{"formula": "scheelite-type CaMoO4", "sg": "I41/a", "case": "Si substituting for O, 1 in 16", "xc": "PBEsol", "remark": "doubtful: the cell isn't fully relaxed", "total magnetic moment per cell [μB]": 2, "maximum atom-resolved spin moment [μB]": 0.377}
{"formula": "tetragonal AcSrO2I", "sg": "I4mm", "case": "substitutional tellurium on the iodine site, 1 of 5 replaced", "xc": "PBEsol", "total magnetic moment per cell [μB]": 1, "maximum atom-resolved spin moment [μB]": 0.306}
{"formula": "scheelite ZrGeO4", "case": "substitutional lanthanum on the zirconium site, 1 of 4 replaced", "xc": "SOGGA", "total magnetic moment per cell [μB]": 0.999, "maximum atom-resolved spin moment [μB]": 0.118}
{"formula": "monoclinic GaTe", "sg": "C2/m", "case": "substitutional mercury on the gallium site (site 1 of 3), 1 of 18 replaced", "xc": "DSH", "total magnetic moment per cell [μB]": 1, "maximum atom-resolved spin moment [μB]": 0.232}